First-principles data

orthorhombic Mg₁₆PSe₁₅ (space group Imm2) / revPBE0 (remark: doubtful) / calculated widest gap near the Fermi level 2.336 eV
(11-20) rhombohedral RbLaSe₂ surface (space group R-3m), 17.6 Å film / N12 (remark: doubtful: it includes the strain energy of another functional's geometry) / surface energy 0.47 J/m²
hexagonal Ni₃In (space group P6₃/mmc), substitutional Mo impurity at the In site (MoIn), 1 in 6 / PBEsol / lattice constant a 5.213 Å / lattice constant c 4.173 Å / mean distance from the doped site to its 12 nearest neighbours 2.547 Å / change in volume per atom -1.779 %
monoclinic Ag₂CdSiS₃Se (space group Cm) / WC / hole mass (harmonic mean over directions) 0.798 m_e